At the rev-vdW-DF2 level, the reaction CH3OH* → CH3O* + H* on Ir(111) precovered with 1.9 hfac per nm² (1.61 nm² cell, hfac: hexafluoroacetylacetonate) (remark: this method missed its lab check on clean surfaces' barriers; the barrier may be too high, as the path starts above the reactants' lowest state) shows an activation energy from the adsorbed reactant of 1.03 eV and an E_a,rev (from separately adsorbed products) of 0.69 eV.

According to optB88-vdW//rev-vdW-DF2, the reaction MoCp2Cl2* → Mo(cyclo[CCHCHCHCH])CpCl2* + H* on Mo(110) precovered with 9.1 CO per nm² (simulation cell of 1.75 nm² in the surface plane) (remark: the same calculation in rev-vdW-DF2 missed its lab check on clean surfaces' barriers; an adsorbed state may be short-lived) has an activation energy from the adsorbed reactant of 1.30 eV.